Simulation summary

| crystal | space group | case | theory | calculated band gap [eV] |
|---|---|---|---|---|
| ordered W0.8Mo0.2N | P-6m2 | -0.5% [0001] uniaxial strain | DFT (PBEsol) | 0.00 |